ordered In1.5Al0.5O3 (space group Pna21) was studied in HSE, where its computed least direct gap equals 3.19 eV and its computed band gap with spin-orbit coupling equals 3.19 eV.
Within HSE, Gd2Ba2O5 (space group P4mm) is found to have a computed least direct gap of 3.86 eV.
Within HSE, BeSiN2 (space group Pna21) is found to have a computed least direct gap of 5.50 eV, a density of 3.27 g/cm³ and an energy above competing phases of -139 meV/atom. As measured, BeSiN2 (wurtzite, P63mc) has a density of 3.24 g/cm³ (calculated from lattice parameters, X-ray).
Within HSE, KBa5PoB3O9 (space group Iba2) is found to have a computed least direct gap of 1.56 eV, a computed band gap with spin-orbit coupling of 1.44 eV, a density of 5.11 g/cm³ and an energy above competing phases of 43 meV/atom.
ThCl2 (space group P63/mmc) was studied in HSE06+D3, where its computed least direct gap equals 1.38 eV, its computed band gap with spin-orbit coupling equals 0.61 eV, its density equals 6.35 g/cm³ and its energy above competing phases equals 73 meV/atom.
Within HSE, Na3GeTe3 (space group P21/c) is found to have a computed least direct gap of 2.06 eV and a computed band gap with spin-orbit coupling of 1.99 eV.
Al14Si3N18 (space group P3m1) was studied in HSE, where its computed least direct gap equals 4.48 eV.
Within HSE, MoDyO4Br (space group P-1) (remark: 4f levels left out) is found to have a computed least direct gap of 3.07 eV and a computed band gap with spin-orbit coupling of 2.74 eV.